Calculated properties

With DFT-r2SCAN, we obtain for magnesium orthotellurate (Mg3TeO6) (#146) (remark: signs depend on the cell's orientation) a piezoelectric stress coefficient (e11) of 0.20 C/m², a piezoelectric stress coefficient (e14) of -0.06 C/m², a piezoelectric stress coefficient (e15) of 0.19 C/m², a piezoelectric stress coefficient (e22) of 0.09 C/m², a piezoelectric stress coefficient (e31) of -0.02 C/m² and a piezoelectric stress coefficient (e33) of 0.46 C/m².